Si-centred dangling bond with O₂Si back-bonds near the interface of SiO2 grown on Si(111), 1.4 Å into the amorphous SiO2 from interface 1, total charge 0, reaction: Si-H + H2O → Si-OH + H2 by HISS (remark: one path at one site in one model; not checked against measurements) -> activation energy of the forward reaction 1.77 eV, reverse energy barrier 2.29 eV, reaction energy -0.53 eV
intact Si–O bond close to the interface of SiO2 on Si0.5Ge0.5(001) strained to the Si lattice, 0.6 Å into the Si0.5Ge0.5 from interface 1, total charge 0, reaction: Si-O + H2O → Si-OH + H-O by RPBE (remark: one path at one site in one model; not checked against measurements) -> activation energy of the forward reaction 1.50 eV, reverse energy barrier 0.49 eV, reaction energy 1.02 eV